Simulation summary

Crystal & Symmetry & Method & Remark & ΔH$_f$ [eV per atom] \\
\hline
PbSn2Te3 & P-3m1 & LDA & - & -0.30 \\
Mg$_2$Sc$_2$Au & I4/mmm, tetragonal & HSE06 & doubtful: it includes the strain energy of another functional's geometry & -0.36 \\
Hf$_3$O$_5$ & C2/c, monoclinic & PBEsol & - & -3.21 \\
K2BiSbO4 & C2 & MACE-MPA-0+D3(BJ) (machine-learned potential) & - & -1.68 \\
B$_3$Al$_3$As$_2$Sb$_4$ & P3m1, trigonal & r2SCAN+D4 & doubtful: it includes the strain energy of another functional's geometry & 0.29 \\
HfSnPtS6 & P-31c & r2SCAN+rVV10 & - & -0.93 \\
AuCu$_2$Ag & I$\bar{4}$m2, tetragonal & PBEsol & - & 0.02 \\
Mg$_4$Sn$_3$GeSb$_8$ & P1, triclinic & PET-MAD-S 1.6 (machine-learned potential) & - & -0.18 \\